{"compound": "wurtzite AlN with Sc on 16.7% of the cation sites", "system": "stress-free, one quasi-random Al40Sc8N48 cell", "method": "DFT (r2SCAN)", "remark": "the same calculation in r2SCAN+rVV10 missed its lab check", "kt^2 [%]": 11.8}
{"compound": "wurtzite GaN alloyed with Mg and Si at 25% and 25% of the cation sites, respectively", "system": "fully relaxed, single Ga24Mg12Si12N48 SQS", "method": "hybrid DFT (HSE06)", "remark": "not checked against measurements", "kt^2 [%]": 3.6}
{"compound": "wurtzite AlN alloyed with Mg and Hf at 8.33% and 8.33% of the cation sites, respectively", "system": "(0001) film, biaxial strain ε = -3%, one quasi-random cation arrangement in an Al40Mg4Hf4N48 cell", "method": "r2SCAN+rVV10", "remark": "this method missed its lab check", "kt^2 [%]": 4.7}
{"compound": "wurtzite GaN with Zn on 18.8% of the cation sites and compensating vacancies on 6.25% of the N sites", "system": "stress-free, one quasi-random Ga39Zn9N45 cell", "method": "DFT (LDA)", "remark": "not checked against measurements; the gap is narrow, which makes responses unsure", "kt^2 [%]": 2.2}
{"compound": "wz-AlN with a cation-site Yb concentration of 8.33%", "system": "fully relaxed, single Al44Yb4N48 SQS", "method": "DFT-PBEsol", "remark": "the same calculation in r2SCAN+rVV10 missed its lab check", "kt^2 [%]": 10.1}
{"compound": "wurtzite Al0.75Sc0.25N alloyed with Ca and Zr at 4.17% and 4.17% of the cation sites, respectively", "system": "fully relaxed, single Al32Sc12Zr2Ca2N48 SQS", "method": "DFT-PBEsol", "remark": "the same calculation in r2SCAN+rVV10 missed its lab check", "kt^2 [%]": 19.5}
{"compound": "wurtzite AlN with Ca on 8.33% of the cation sites and Zr on 8.33% of the cation sites", "system": "(0001) film at -1% biaxial strain, one quasi-random Al40Ca4Zr4N48 cell", "method": "DFT (LDA)", "remark": "the same calculation in r2SCAN+rVV10 missed its lab check", "kt^2 [%]": 8.4}
{"compound": "wurtzite AlN doped with La (8.33% of all cation sites), with the dopants filling adjacent c-planes in sequence", "system": "fully relaxed Al44La4N48 supercell", "method": "DFT-PBEsol", "remark": "the same calculation in r2SCAN+rVV10 missed its lab check", "kt^2 [%]": 8.4}
{"compound": "wurtzite GaN with Ca on 16.7% of the cation sites and Ta on 8.33% of the cation sites", "system": "stress-free, one quasi-random Ga36Ca8Ta4N48 cell", "method": "DFT (r2SCAN)", "remark": "not checked against measurements", "kt^2 [%]": 3.1}
{"compound": "wurtzite AlN alloyed with Mg and Zr at 8.33% and 8.33% of the cation sites, respectively", "system": "(0001) film, biaxial strain ε = +2%, one quasi-random cation arrangement in an Al40Mg4Zr4N48 cell", "method": "DFT (r2SCAN)", "remark": "the same calculation in r2SCAN+rVV10 missed its lab check", "kt^2 [%]": 17.6}
{"compound": "wz-Al0.67Sc0.33N with a cation-site La concentration of 8.33%", "system": "(0001) film, biaxial strain ε = +3%, one quasi-random cation arrangement in an Al28Sc16La4N48 cell", "method": "DFT (LDA)", "remark": "the same calculation in r2SCAN+rVV10 missed its lab check", "kt^2 [%]": 31.2}
{"compound": "wz-GaN with a cation-site Lu concentration of 33.3%", "system": "fully relaxed, single Ga32Lu16N48 SQS", "method": "r2SCAN+rVV10", "remark": "not checked against measurements", "kt^2 [%]": 10.7}